Computed values

r2SCAN+rVV10 predicts that Mn_5/h-BN monolayer (minimum-energy surface-parallel geometry) (remark: the flat form may be barely stable, or a saddle; its magnetic state differs between methods) has a shortest Mn-Mn distance within the cluster of 2.63 Å, a shortest distance to a surface N atom of 2.98 Å, a net Bader charge on the cluster of 0.17 e, a net Hirshfeld spin moment on the cluster of 24.6 μB and an adhesion energy against the free cluster frozen in this shape (positive if bound) of 0.81 eV.